dimethylaminosilane on a clean rhenium (0001) surface (0.95 intact molecules per nm²) was studied in vdW-DF2, where its shortest Si_ads–Re_surf bond distance equals 2.54 Å.